Crystal & System & Theory & Remark & Initial-state O 1s binding energy relative to the average for oxygen in the defect-free film [eV] & Initial-state ΔBE(O 1s) vs. the same atom without the defect [eV] \\
\hline
amorphous In-Ga-Zn-O (In:Ga:Zn = 2:1:2) & O atom (bonded to 2 In and 1 Ga; 3.98 Å from the defect) at an O vacancy holding one H (charge -1; as H on metal; the missing O was bonded to 3 In and 1 Ga; nearest metals Ga at 1.8 Å, In at 2.2 Å, In at 2.4 Å, In at 2.5 Å and Ga at 3.4 Å) & r²SCAN & not checked against measurements; a learned potential made the glass; it may ionize in a larger cell; metals trap two of the electrons, and in HSE06 such forms are almost never as stable as charge +1; without the cell's charged background, about 0.2 eV higher per unit of positive charge; with the core hole its sign may differ & -0.36 & 0.15 \\
InGaZnO$_4$ (amorphous, low density, 5.53 g/cm³) & O atom (bonded to 1 Ga and 2 Zn; to 1 In, 1 Ga and 2 Zn without the defect; 2.76 Å from the defect) at an O vacancy with one H 2.7 Å away (charge -1; as H on metal; the missing O was bonded to 1 Ga and 2 Zn; the metals nearest to the vacant site are Ga at 1.4 Å, Zn at 1.8 Å, Ga at 2.9 Å, Zn at 3.4 Å and Ga at 3.7 Å) & r²SCAN & not checked against measurements; a learned potential made the glass; metals trap two of the electrons, and in HSE06 such forms are almost never as stable as charge +1; without the cell's charged background, about 0.2 eV higher per unit of positive charge; with the core hole its sign may differ & -0.29 & -0.27 \\
amorphous In-Ga-Zn-O (In:Ga:Zn = 1:1:2) & O atom (bonded to 3 Zn; to 1 In and 3 Zn without the defect; 3.08 Å from the defect) at an O vacancy with one H 3.4 Å away (charge -1; as H on metal; the missing O was bonded to 1 Ga and 3 Zn; the metals nearest to the vacant site are Zn at 1.5 Å, Ga at 1.6 Å, Zn at 2.8 Å, Zn at 3.3 Å and Zn at 3.4 Å) & r²SCAN & not checked against measurements; a learned potential made the glass; metals trap two of the electrons, and in HSE06 such forms are almost never as stable as charge +1; without the cell's charged background, about 0.2 eV higher per unit of positive charge; with the core hole its sign may differ & -0.76 & -0.47 \\
amorphous In-Ga-Zn-O (In:Ga:Zn = 3:2:1) & O atom (bonded to 2 In and 1 Ga; 3.13 Å from the defect) at an O vacancy (charge +2; the missing O was bonded to 1 In and 2 Ga; nearest metals Ga at 1.7 Å, In at 2.3 Å, Ga at 2.9 Å, Ga at 3.0 Å and In at 3.5 Å) & r²SCAN & not checked against measurements; a learned potential made the glass; without the cell's charged background, about 0.2 eV higher per unit of positive charge; with the core hole its sign may differ & 0.03 & -0.03 \\
amorphous Ga-Zn oxide (Ga:Zn = 1:5) & O atom (bonded to 1 Ga and 2 Zn; 3.26 Å from the defect) at an O vacancy with one H 2.5 Å away (charge -1; as H on metal; the missing O was bonded to 1 Ga and 3 Zn; the metals nearest to the vacant site are Ga at 1.6 Å, Zn at 1.6 Å, Zn at 1.7 Å, Zn at 2.5 Å and Ga at 3.2 Å) & r²SCAN & not checked against measurements; a learned potential made the glass; metals trap two of the electrons, and in HSE06 such forms are almost never as stable as charge +1; without the cell's charged background, about 0.2 eV higher per unit of positive charge; with the core hole its sign may differ & 0.01 & 0.08 \\
amorphous In-Ga-Zn-O (In:Ga:Zn = 2:3:1) & O atom (bonded to 2 In, 1 Ga and 1 Zn; 3.32 Å from the defect) at interstitial H (charge -1; as a hydroxyl; nearest metals In at 2.3 Å, Ga at 2.5 Å, Ga at 2.6 Å, Ga at 2.7 Å and Zn at 3.0 Å) & r²SCAN & not checked against measurements; a learned potential made the glass; metals trap two of the electrons, and in HSE06 such forms are almost never as stable as charge +1; includes a lasting rearrangement of the glass; without the cell's charged background, about 0.2 eV higher per unit of positive charge; with the core hole its sign may differ & 0.16 & -0.07 \\
amorphous Ga-Zn oxide (Ga:Zn = 2:1) & O atom (bonded to 3 Ga; 2.72 Å from the defect) at interstitial H (charge -1; as H on metal; nearest metals Ga at 1.6 Å, Zn at 1.8 Å, Zn at 3.0 Å, Ga at 3.4 Å and Ga at 3.4 Å) & r²SCAN & not checked against measurements; a learned potential made the glass; usually not the lowest form at this charge; without the cell's charged background, about 0.2 eV higher per unit of positive charge; with the core hole its sign may differ & 0.17 & -0.46 \\
amorphous In-Ga mixed oxide with a molar In-to-Ga ratio of 1:5 & O atom (bonded to 1 In and 2 Ga; 3.32 Å from the defect) at an O vacancy (charge +2; the missing O was bonded to 3 Ga; nearest metals Ga at 1.9 Å, Ga at 1.9 Å, Ga at 2.0 Å, Ga at 3.5 Å and Ga at 3.6 Å) & r²SCAN & not checked against measurements; a learned potential made the glass; without the cell's charged background, about 0.2 eV higher per unit of positive charge; with the core hole its sign may differ & -0.34 & -0.09 \\
amorphous In-Ga-Zn oxide (In:Ga:Zn = 1:4:1) & O atom (bonded to 3 Ga; 2.66 Å from the defect) at an O vacancy holding two H (charge 0; as two H on metals; the missing O was bonded to 3 Ga; nearest metals Ga at 2.1 Å, Ga at 2.3 Å, Ga at 2.9 Å, Zn at 3.0 Å and Ga at 3.2 Å) & r²SCAN & not checked against measurements; a learned potential made the glass; includes a lasting rearrangement of the glass; with the core hole its sign may differ & 0.13 & 0.07 \\
amorphous In-Ga mixed oxide with a molar In-to-Ga ratio of 1:1 & O atom (bonded to 1 In and 3 Ga; to 1 In and 2 Ga without the defect; 2.61 Å from the defect) at interstitial H (charge -1; as H on metal; nearest metals Ga at 1.7 Å, Ga at 2.0 Å, In at 3.1 Å, In at 3.1 Å and In at 3.3 Å) & r²SCAN & not checked against measurements; a learned potential made the glass; usually not the lowest form at this charge; without the cell's charged background, about 0.2 eV higher per unit of positive charge; with the core hole its sign may differ & 0.16 & -0.19 \\
amorphous In-Ga-Zn-O (In:Ga:Zn = 3:1:1) & O atom (bonded to 3 In; to 4 In without the defect; 3.74 Å from the defect) at interstitial H (charge -1; as a hydroxyl; nearest metals Zn at 2.3 Å, In at 2.5 Å, Zn at 2.5 Å, In at 2.7 Å and In at 3.0 Å) & r²SCAN & not checked against measurements; a learned potential made the glass; metals trap two of the electrons, and in HSE06 such forms are almost never as stable as charge +1; without the cell's charged background, about 0.2 eV higher per unit of positive charge; with the core hole its sign may differ & -0.22 & -0.52 \\
amorphous In-Zn mixed oxide with a molar In-to-Zn ratio of 1:1 & O atom (bonded to 1 In and 3 Zn; 3.43 Å from the defect) at interstitial H (charge +1; as a hydroxyl; nearest metals Zn at 2.5 Å, Zn at 2.5 Å, In at 2.6 Å, Zn at 2.9 Å and Zn at 2.9 Å) & r²SCAN & not checked against measurements; a learned potential made the glass; without the cell's charged background, about 0.2 eV higher per unit of positive charge; with the core hole its sign may differ & -0.38 & 0.03 \\
amorphous In-Ga mixed oxide with a molar In-to-Ga ratio of 1:2 & O atom (bonded to 2 In and 2 Ga; 2.30 Å from the defect) at an O vacancy holding one H (charge +1; as H on metal; the missing O was bonded to 1 In and 3 Ga; nearest metals Ga at 1.9 Å, Ga at 1.9 Å, Ga at 2.2 Å, In at 2.3 Å and Ga at 3.4 Å) & r²SCAN & not checked against measurements; a learned potential made the glass; without the cell's charged background, about 0.2 eV higher per unit of positive charge; with the core hole its sign may differ & 0.20 & 0.30 \\
amorphous In-Ga-Zn-O (In:Ga:Zn = 4:1:1) & O atom (bonded to 4 In; 3.05 Å from the defect) at interstitial H (charge -1; as a hydroxyl; nearest metals Ga at 2.4 Å, In at 2.7 Å, In at 2.7 Å, In at 2.9 Å and In at 3.1 Å) & r²SCAN & not checked against measurements; a learned potential made the glass; metals trap two of the electrons, and in HSE06 such forms are almost never as stable as charge +1; includes a lasting rearrangement of the glass; without the cell's charged background, about 0.2 eV higher per unit of positive charge; with the core hole its sign may differ & -0.30 & -0.40 \\
amorphous In-Ga-Zn oxide (In:Ga:Zn = 1:3:6) & O atom (neighbours Ga at 1.90 Å (which has 5 O), Zn at 1.95 Å (4 O), In at 2.13 Å (5 O), Zn at 2.48 Å (4 O); 2.6 Å from the defect) at an O vacancy holding two H (charge 0; as two H on metals; the missing O was bonded to 3 In and 1 Zn; nearest metals Zn at 2.3 Å, In at 2.3 Å, In at 2.4 Å, In at 2.5 Å and In at 3.0 Å) & r²SCAN & not checked against measurements; a learned potential made the glass; with the core hole its sign may differ & -0.19 & -0.34 \\
amorphous Ga-Zn mixed oxide with a molar Ga-to-Zn ratio of 5:1 & O atom (bonded to 3 Ga; 2.50 Å from the defect) at an O vacancy with one H 2.0 Å away (charge -1; as H on metal; the missing O was bonded to 3 Ga; the metals nearest to the vacant site are Ga at 1.2 Å, Ga at 1.5 Å, Ga at 2.9 Å, Ga at 3.3 Å and Ga at 3.5 Å) & r²SCAN & not checked against measurements; a learned potential made the glass; metals trap two of the electrons; includes a lasting rearrangement of the glass; without the cell's charged background, about 0.2 eV higher per unit of positive charge; with the core hole its sign may differ & 0.08 & -0.28 \\
amorphous In-Ga oxide (In:Ga = 2:1) & O atom (neighbours Ga at 1.88 Å (which has 4 O), Ga at 1.91 Å (4 O), In at 2.30 Å (6 O), In at 2.34 Å (6 O); 3.99 Å from the defect) at an O vacancy holding one H (charge +1; as H on metal; the missing O was bonded to 3 In and 1 Ga; nearest metals In at 2.2 Å, In at 2.2 Å, In at 2.2 Å, Ga at 2.3 Å and Ga at 4.0 Å) & r²SCAN & not checked against measurements; a learned potential made the glass; without the cell's charged background, about 0.2 eV higher per unit of positive charge; with the core hole its sign may differ & 0.39 & 0.51 \\
amorphous In-Zn mixed oxide with a molar In-to-Zn ratio of 1:5 & O atom (bonded to 4 Zn; 3.06 Å from the defect) (the higher in shift of 2 such) at an O vacancy holding one H (charge -1; as H on metal; the missing O was bonded to 2 In and 2 Zn; nearest metals Zn at 1.8 Å, Zn at 2.0 Å, In at 2.3 Å, In at 2.7 Å and Zn at 3.4 Å) & r²SCAN & not checked against measurements; a learned potential made the glass; it may ionize in a larger cell; metals trap two of the electrons, and in HSE06 such forms are almost never as stable as charge +1; without the cell's charged background, about 0.2 eV higher per unit of positive charge; with the core hole its sign may differ & 0.17 & 0.07 \\
amorphous In-Zn oxide (In:Zn = 5:1) & O atom (bonded to 4 In; 2.84 Å from the defect) at an O vacancy holding two H (charge +2; as one H on metal and a hydroxyl; the missing O was bonded to 2 In and 1 Zn; nearest metals Zn at 1.8 Å, In at 2.2 Å, In at 2.5 Å, In at 3.4 Å and In at 3.4 Å) & r²SCAN & not checked against measurements; a learned potential made the glass; without the cell's charged background, about 0.2 eV higher per unit of positive charge; with the core hole its sign may differ & 0.37 & 0.35 \\
amorphous In-Ga-Zn-O (In:Ga:Zn = 2:1:1) & O atom (bonded to 2 In, 1 Ga and 1 Zn; 3.96 Å from the defect) at interstitial H (charge +1; as a hydroxyl; nearest metals Zn at 2.5 Å, In at 2.6 Å, Zn at 2.7 Å, Ga at 2.9 Å and Zn at 2.9 Å) & r²SCAN & not checked against measurements; a learned potential made the glass; includes a lasting rearrangement of the glass; without the cell's charged background, about 0.2 eV higher per unit of positive charge; with the core hole its sign may differ & -0.23 & -0.06 \\
amorphous In-Ga-Zn-O (In:Ga:Zn = 1:2:1) & O atom (bonded to 1 In and 2 Ga; 3.17 Å from the defect) at interstitial H (charge -1; as a hydroxyl; nearest metals Zn at 2.2 Å, Ga at 2.2 Å, In at 2.7 Å, Zn at 2.8 Å and Ga at 3.1 Å) & r²SCAN & not checked against measurements; a learned potential made the glass; metals trap two of the electrons, and in HSE06 such forms are almost never as stable as charge +1; without the cell's charged background, about 0.2 eV higher per unit of positive charge; with the core hole its sign may differ & -0.51 & 0.01 \\
amorphous In-Ga-Zn-O (In:Ga:Zn = 3:1:2) & O atom (bonded to 4 In; 2.78 Å from the defect) at an O vacancy holding two H (charge +2; as one H on metal and a hydroxyl; the missing O was bonded to 4 In; nearest metals In at 2.1 Å, In at 2.3 Å, In at 2.3 Å, In at 2.6 Å and Ga at 3.5 Å) & r²SCAN & not checked against measurements; a learned potential made the glass; without the cell's charged background, about 0.2 eV higher per unit of positive charge; with the core hole its sign may differ & 0.13 & 0.30 \\
amorphous In-Ga mixed oxide with a molar In-to-Ga ratio of 3:1 & O atom (bonded to 3 In; to 4 In without the defect; 1.98 Å from the defect) at an O vacancy (charge +2; the missing O was bonded to 3 In; nearest metals In at 2.2 Å, In at 2.3 Å, In at 2.4 Å, Ga at 3.6 Å and Ga at 3.8 Å) & r²SCAN & not checked against measurements; a learned potential made the glass; includes a lasting rearrangement of the glass; without the cell's charged background, about 0.2 eV higher per unit of positive charge; with the core hole its sign may differ & 0.40 & 0.73 \\
am-In$_2$O$_3$ & O atom (bonded to 3 In; 3.96 Å from the defect) at interstitial H (charge +1; as a hydroxyl; nearest metals In at 2.6 Å, In at 2.6 Å, In at 2.6 Å, In at 2.7 Å and In at 2.8 Å) & r²SCAN & not checked against measurements; a learned potential made the glass; without the cell's charged background, about 0.2 eV higher per unit of positive charge; with the core hole its sign may differ & -0.86 & -0.14 \\